First-principles data

Compound  Space group  System  Theory  Remark  Result
clean β-Si3N4(0001) surface  -  surface Si atom (bonded to 4 N; 1.6 Å below the surface's top heavy atom; one of 9 alike)  PBEsol ΔSCF on r2SCAN+rVV10 geometries  its lab check passed, but had no case like this; the surface is metastable, as it has a lower form  silicon 2p3/2 ionisation energy referred to the vacuum level and calibrated against one measured line 106.57 eV
zinc-blende InAs  F-43m  substitutional O on the As site, defect charge +1, concentration 1e20 cm⁻³, carrier-phonon scattering not included  HSE06 (partly with r2SCAN force constants) + T-matrix and Boltzmann transport  the same calculation in r2SCAN missed its lab check on dopants that give free carriers; the defect's scattering is probably a little low  mean inverse phonon lifetime at 0.5 THz from defect-induced force-constant changes alone 0.86 ns⁻¹; mean inverse phonon lifetime at 1 THz from defect-induced force-constant changes alone 96 ns⁻¹; mean inverse phonon lifetime at 1.5 THz from defect-induced force-constant changes alone 39 ns⁻¹; mean inverse phonon lifetime at 2 THz from defect-induced force-constant changes alone 71 ns⁻¹
TiSi2  Fddd  V_Si–O complex  PBEsol on rescaled r2SCAN geometries  not checked against measurements  log₁₀ c_v for 50% O trapping at 100 °C (c_v in vacancies per host atom) -27.9; log₁₀ c_v for 50% O trapping at 400 °C (c_v in vacancies per host atom) -15.6; log₁₀ c_v for 50% O trapping at 800 °C (c_v in vacancies per host atom) -9.9
a-Al2O3 with an OH site density of 7.2 sites/nm²  -  reaction O-[C4H12NSi]* + HfCl4 → O-HfCl3* + [C4H12NSi]Cl at a full inhibitor layer of bis(dimethylamino)dimethylsilane (bound by SiMe2(NMe2)2 + H* → SiC4H12N* + C2H7N; 1.8 per nm²), simulation cell cross-section 1.11 nm²  rev-vdW-DF2//r2SCAN+rVV10  not checked against measurements; one patch of a glass that a learned potential made; the separated products may be too high; the slab has a lower form  reaction energy from the separated reactants to the separated products -0.41 eV
interstitial O in amorphous In-Ga-Zn oxide (In:Ga:Zn = 1:3:6)  -  at a site where it rests at charge 0 as a peroxide ion, with O bonded to Zn at 2.04 Å, In at 2.27 Å, Zn at 2.34 Å, and O bonded to Zn at 1.99 Å, Zn at 2.12 Å, Fermi level at the conduction band minimum, against ½O2  DD-PBE0  a learned potential made the glass; not checked against measurements, and a related check on crystals missed; a single hole may be bound too weakly; one site in one model  formation energy in charge state -1 -0.33 eV
OH-terminated m-HfO2(-111) (terminal OH: 2.3 nm⁻², bridging OH: 2.3 nm⁻²)  -  O atom (bonded to C, and to Hf of the surface) of intact adsorbed tBuCOOH, θ = 0.76 nm⁻²  PBEsol ΔSCF on r2SCAN+rVV10 geometries  its lab check passed, but had no case like this; at best metastable, as a reacted form is lower  binding energy E_b of the oxygen 1s level with respect to the vacuum level of the surface without adsorbates (calibrated to one measured line) 537.30 eV; O 1s chemical shift referenced to the substrate's own O 1s line 1.95 eV
formation of [Fe(C2H2O2S)(H2O)4]⁺ from [Fe(H2O)6]³⁺ and C2H2O2S²⁻ in aqueous solution with release of 2 H2O  -  ligand, in any protonation state: thioglycolate  LC-ωPBE-D3(BJ)/SMD//B3LYP-D4 with no outer waters  the same calculation in ωB97M-V/SMD missed its lab check; the method's mean absolute error on like measurements is 8.8 log units; a ligand is largely a radical, so the oxidation state is only formal  log₁₀ K_bind (25 °C) 44.7
AlN(10-10) slab with each top Al terminated by a single NH2 and each top N by a single H  -  surface N atom (bonded to 4 Al; 2.7 Å below the surface's top heavy atom; one of 6 alike)  r2SCAN on r2SCAN+rVV10 geometries  -  initial-state Bader charge of N (no core hole) -2.40 e; Bader atomic charge q(N) in the core-hole final state, hole charge counted -1.76 e
gaseous RuBr(CO)3⁻  -  singlet, anion of: bromotricarbonylruthenium  ωB97X-D3(BJ)  -  Hirshfeld charge of the ruthenium atom 0.08 e; Hirshfeld charge of the bromine atom -0.45 e; lowest sum of C and O Hirshfeld charges within one carbonyl ligand -0.23 e; Hirshfeld charge of the most positive CO ligand -0.20 e
gaseous AlF3(OMe2)⁺  -  doublet, in loosely held pieces, cation of: (dimethyl ether)trifluoroaluminium  ωB97X-D3(BJ)  -  Hirshfeld charge of the aluminum atom 0.89 e; lowest Hirshfeld partial charge on any F atom -0.27 e; most positive fluorine Hirshfeld atomic charge -0.26 e; Al Hirshfeld spin population 0.00; Hirshfeld atomic spin population of each F 0.00
low-density a-InGaZnO4 model with ρ = 4.75 g·cm⁻³  -  O atom (bonded to 1 In, 1 Ga and 1 Zn at 1.82 to 2.08 Å), quenched structure 4, no defects  r2SCAN meta-GGA  such values missed their lab check; a learned potential made the glass  ¹⁷O quadrupolar coupling constant C_Q 3.67 MHz; electric field gradient asymmetry parameter 0.64
ZrO2:Sc (Pca2₁, 6.25% cation-site substitution, 1.56% of O sites vacant for charge balance)  -  (111)-oriented film at -2% epitaxial strain, biaxial, one Zr30Sc2O63 special quasirandom structure, uniform switching through the t-phase  r2SCAN+rVV10  -  average anion displacement during polarization switching, measured against the cations 0.560 Å; mean effective charge of an anion over its switching displacement -1.98 e